When the P$\bar{4}$m2 InGaSb$_{2}$(100) [zincblende (110)]/I$\bar{4}$2d AgAlTe$_{2}$(110) heterointerface, fit 4 is calculated with r2SCAN+rVV10 with dielectric-dependent hybrid r2SCAN band edges (remark: this method missed its lab check), the VBM of InGaSb$_{2}$ relative to AgAlTe$_{2}$ is 1.09 eV and the CBM of InGaSb$_{2}$ relative to AgAlTe$_{2}$ is -1.14 eV.